Crystal	Space group	Case	Method	Remark	Result
Ir	Fm-3m, cubic	hop of a single Si impurity into an adjacent Ir vacancy, migration path of 2.72 Å, initial-to-final site vector (0, 0.5, 0.5) in crystal coordinates	PBEsol + a wind-force scattering model	the same calculation in r2SCAN missed its lab check; its sign is often wrong in transition metals	electron-wind coefficient K, the wind's effective charge times the resistivity (negative if pushed along the electron flow) (current along the jump) 53 μΩ cm
indium zinc oxide (amorphous, 1 In per 3 Zn)	-	O atom (bonded to 3 In and 1 Zn; to 2 In and 1 Zn without the defect; 3.57 Å from the defect) at an O vacancy (charge +2; the missing O was bonded to 4 In; nearest metals In at 2.2 Å, In at 2.5 Å, In at 2.6 Å, In at 2.6 Å and Zn at 2.9 Å)	r²SCAN	not checked against measurements; a learned potential made the glass; without the cell's charged background, about 0.2 eV higher per unit of positive charge; with the core hole its sign may differ	initial-state O 1s binding-energy shift (relative to its element's mean in the defect-free film) -0.20 eV; initial-state O 1s binding-energy shift (relative to the same atom without the defect) 0.27 eV
gaseous Mo(NtBu)2Br2	-	name: dibromobis(tert-butylimido)molybdenum	B2GP-PLYP-D3(BJ)//ωB97X-D3(BJ)	not checked against measurements; spin-contaminated	vertical ionization energy 9.28 eV; adiabatic ionization energy 8.64 eV
one Cu-for-Si substitution 3.0 Å deep in NiSi2(111) with Si termination	-	-	rev-vdW-DF2	this method missed its lab check on pure metals	substitution energy (Cu taken from solid Cu, Si returned to solid Si) -0.12 eV; segregation energy (from the like site 4.6 Å deep, negative if this site is favored) 0.13 eV
the gas-phase ion-pair formation e⁻ + RhBr4 → RhBr3⁺ + Br⁻ + e⁻	-	-	r²SCAN-D4//ωB97X-D3(BJ)	not checked against measurements; a ground state's spin is unsure	thermochemical threshold energy at 0 K 7.63 eV
amorphous Al2O3 with a surface fluorine density of 7.2 nm⁻²	-	intact adsorbed acetic acid, at a coverage of 0.90/nm²	r²SCAN on r²SCAN+rVV10 geometries	one small patch, and a learned potential made the glass; the surface is metastable, as it has a lower form	shift of the vacuum level by the adsorbate (relative to the adsorbate-free surface) -1.33 eV
gas-phase abstraction pathway from GeH4 + CH3 to GeH3 + CH4	-	-	transition-state theory with Eckart tunneling on PW6B95-D3(BJ)//ωB97X-D3(BJ)	-	log10 of the rate constant in cm³ molecule⁻¹ s⁻¹ (100 °C, high-pressure limit) -13.0; log10 of the rate constant in cm³ molecule⁻¹ s⁻¹ (200 °C, high-pressure limit) -12.5; log10 of the rate constant in cm³ molecule⁻¹ s⁻¹ (300 °C, high-pressure limit) -12.2; log10 of the rate constant in cm³ molecule⁻¹ s⁻¹ (400 °C, high-pressure limit) -11.9
H-covered 4H-SiC(000-1) with bilayer steps	-	reaction SiH4(g) + H* → SiH3* + H2(g) (exchange with a surface group; the molecule's Si atom gives one of its own H atoms to the leaving group, and takes the surface's) at a surface Si atom at a step's edge, 2.62 nm² cell	RPBE//r²SCAN+rVV10	not checked against measurements	adsorption energy before reaction (negative if bound) 0.13 eV; reaction energy (from the separated reactants to the separated products) 0.52 eV; reaction energy (from the separated reactants to the adsorbed products, before desorption) 0.52 eV; desorption energy of the gaseous product 0.00 eV
amorphous organosilica (SiCOH) with a quarter of its siloxane linkages replaced by Si-CH2-Si (represented by Si32C16O48H32)	-	one Kr atom, one cell's bottleneck, ring composition 12 Si, 3 C, 9 O, center 1.58 Å from the nearest unperturbed host atom, shortest guest–host distance 2.45 Å (Kr–H)	r²SCAN+rVV10	not checked against measurements; the glass is a bond-switching model	barrier to permeation (highest point of the easiest path through the glass, relative to the free gas) 0.49 eV; barrier to diffusion (highest point of the easiest path through the glass, relative to the lowest site) 0.78 eV; zero-point correction to the barrier to permeation 0.01 eV
a-TiO2 with an OH site density of 4.1 sites/nm²	-	reaction O-H* + Hf(NMe2)4 → O-Hf(NMe2)3* + HNMe2 (Hf(NMe2)4 = tetrakis(dimethylamido)hafnium) at a full inhibitor layer of aniline (bound by aniline + OH* → C6H6N* + H2O; 2.7 per nm²), less one molecule per cell,, in-plane cell area 1.46 nm²	HSE06-D3(BJ)//r²SCAN+rVV10	not checked against measurements; one patch of a glass that a learned potential made	reaction energy (from the separated reactants to the adsorbed products) -3.31 eV
Ru	P63/mmc, hexagonal	self-supporting film (orientation (10-10), thickness 0.7 nm), 6 atomic planes, Ru termination top and bottom with bulk-truncated d_12 = 0.78 Å, ordered F adsorption on the top side, coverage 8.7 atoms/nm², 300 K, I ∥ [1-210]	PBEsol on rescaled r²SCAN geometries	not checked against measurements; functionals differ widely on its moments	ballistic conductance per width 12.9 G₀/nm; ballistic conductance per cross-sectional area 1.43 ×10¹⁵ S/m²; ratio to the bulk's ballistic conductance per area 0.975; ratio to the bulk's conductivity (at the same constant relaxation time) 0.627; share of the ballistic conductance in the majority spin channel 49 %; ratio to the clean film's ballistic conductance (along the same crystal direction) 0.763
tetragonal P42/nmc Hf0.5Zr0.5O2 with Er substituting 6.25% of the cation sites and charge-compensating vacancies on 1.56% of the O sites	-	film constrained in plane to the (111) net of the polar phase, biaxially strained by 0%, own lowest-energy orientation, alloy modeled by one Hf15Zr15Er2O63 SQS	PBEsol	not checked against measurements	shortest edge of the pseudocubic cell 5.069 Å; middle edge of the pseudocubic cell 5.082 Å; longest edge of the pseudocubic cell 5.167 Å
surface reaction MoO2(NH3)Br(ads) → MoO2(NH3)(ads) + Br(ads) on the Mo/N-terminated (001) plane of β-Mo2N	-	-	harmonic transition-state theory on RPBE//rev-vdW-DF2	the barrier may be too low, as DFT didn't follow the whole path	log10 of the forward rate constant in s⁻¹ (200 °C) 8.7; log10 of the forward rate constant in s⁻¹ (300 °C) 9.3; log10 of the forward rate constant in s⁻¹ (400 °C) 9.8; log10 of the backward rate constant in s⁻¹ (300 °C, per site at unit coverages) 4.5
Si substituting for Ni at the coincidence interface of Si-terminated NiSi2(111) with Si-terminated 3C-SiC(111)	-	one antisite atom per 1.13 nm², matched at 9:13 surface cells, rotated by 13.9°, SiC strained by 2.9% and 2.9%	RPBE	not checked against measurements; an idealized interface, with no sites tried inside the SiC	segregation energy from a substitutional site in bulk NiSi2 (negative if bound) (most stable site) -0.28 eV
gaseous CHF2CH2	-	name: 2,2-difluoroethyl radical	ωB97X-D3(BJ)	-	zero-point energy 1.253 eV; lowest harmonic wavenumber 125 cm-1; highest harmonic wavenumber 3309 cm-1
monoclinic ZrO2	P21/c, monoclinic	Co replacing Zr (Co_Zr), spin magnetic moments of 5 and 4 μB in charge states +2 and +1, respectively	HSE06	the same atoms are lower as another defect; the spin is unsure; the host itself traps this carrier about as well	transition level above valence band (+2/+1) 0.43 eV; transition level below conduction band (+2/+1) 4.86 eV
gaseous W(CF3)F5	-	name: pentafluoro(trifluoromethyl)tungsten	binary-encounter-Bethe (BEB) theory on Hartree-Fock orbitals with an ωB97M-V threshold	not checked against measurements; its ionization threshold is unsure; Hartree-Fock's electronic state may differ from DFT's	total electron-impact ionization cross section at 15 eV 0.142 Å²; total electron-impact ionization cross section at 20 eV 0.574 Å²; total electron-impact ionization cross section at 30 eV 3.82 Å²; total electron-impact ionization cross section at 50 eV 8.12 Å²; total electron-impact ionization cross section at 70 eV 10.2 Å²; total electron-impact ionization cross section at 100 eV 11.4 Å²
Si–O bond scission in aqueous Si(OSiH3)2(OH)-OSiH3, a molecular model of SiO2, by H2O with the aid of H2SO4	-	associative reaction path, 1 M etchant as a preformed complex, 3 added explicit waters	ωB97M-V/C-PCM//B3LYP-D4	this method missed its lab check	Gibbs energy barrier at 25 °C (largest rise from the reactants or any minimum reached first) 71.9 kJ/mol; log10 of the Eyring rate per bond in s⁻¹ (25 °C, 1 mol/L of preassociated etchant) 0.2
elementary step SiH3Cl* → SiH2Cl* + H* on NiSi(111) (Ni/Si termination, Si precoverage 2.6 nm⁻²)	-	slab cell with a surface area of 1.16 nm²	optB88-vdW//rev-vdW-DF2	not checked against measurements	reaction energy (each species adsorbed separately) -0.68 eV
2H-WS2	-	Ru interstitial (Ru_i)	r²SCAN+rVV10	-	distance from the Ru atom to its nearest neighbour, S (charge +2) 2.38 Å
a-InGaZnO4 at a low density of 5.53 g/cm³	-	O atom (bonded to 2 In and 2 Zn at 1.96 to 2.16 Å), quenched, defect-free, sample ID 2	r²SCAN	such values missed their lab check; a learned potential made the glass	quadrupole coupling C_Q of ¹⁷O 1.81 MHz; field-gradient asymmetry η 0.41
otherwise hydrogen-covered germanium (001)-(2×1) surface	-	reaction B(CH3)3(g) → B(CH3)2* + CH3* (dissociative adsorption) at the two atoms of one dimer (bare Ge and bare Ge), in-plane supercell area 2.56 nm²	transition-state theory on HSE06-D3(BJ)//r²SCAN+rVV10	r2SCAN+rVV10 missed its lab check on barriers	log10 of the rate of crossing the barrier in s⁻¹ (from the gas at 1 Torr, per free site, 300 °C) -0.1; log10 of the rate of crossing the barrier in s⁻¹ (from the gas at 1 Torr, per free site, 400 °C) -0.1; log10 of the rate of crossing the barrier in s⁻¹ (from the gas at 1 Torr, per free site, 500 °C) 0.0; log10 of the rate constant of crossing the barrier in s⁻¹ (from the adsorbed state, 300 °C) 6.5; log10 of the rate constant of crossing the barrier in s⁻¹ (from the adsorbed state, 400 °C) 7.1; log10 of the rate constant of crossing the barrier in s⁻¹ (from the adsorbed state, 500 °C) 7.5
bare W(110)	-	SiH2I2 adsorbed, 1.13 nm² cell, gas at 10 Pa	transition-state theory on optB88-vdW//r²SCAN+rVV10	not checked against measurements; a lower, reacted state exists	log10 of the equilibrium fractional coverage by the intact molecule, ignoring reactions (250 °C) 0.0
Mo	Im-3m, cubic	isolated [111] nanowire with a diameter of 0.6 nm, made, 5 atoms per unit cell, T = 300 K, transport along the wire axis	r²SCAN	not checked against measurements; another spin state competes	ballistic conductance 6.00 G₀; ballistic conductance per cross-sectional area 1.62 ×10¹⁵ S/m²; ratio to the bulk's ballistic conductance per area 1.34; ratio to the bulk's conductivity (at the same constant relaxation time) 1.01